r²SCAN run on Cr (space group Im-3m) finished: directionally averaged linear thermal expansion coefficient αL at 100 K = 5.7 ×10⁻⁶ K⁻¹, directionally averaged linear thermal expansion coefficient αL at 200 K = 10.7 ×10⁻⁶ K⁻¹, directionally averaged linear thermal expansion coefficient αL at 300 K = 12.2 ×10⁻⁶ K⁻¹, directionally averaged linear thermal expansion coefficient αL at 400 K = 12.8 ×10⁻⁶ K⁻¹, directionally averaged linear thermal expansion coefficient αL at 500 K = 13.1 ×10⁻⁶ K⁻¹, directionally averaged linear thermal expansion coefficient αL at 700 K = 13.3 ×10⁻⁶ K⁻¹ [observed: linear thermal expansion coefficient 6.2 10⁻⁶/K (273 to 373 K)]
r²SCAN+U run on 2H-CuFeO2 finished: directionally averaged linear thermal expansion coefficient αL at 1000 K = 7.9 ×10⁻⁶ K⁻¹, directionally averaged linear thermal expansion coefficient αL at 1300 K = 8.0 ×10⁻⁶ K⁻¹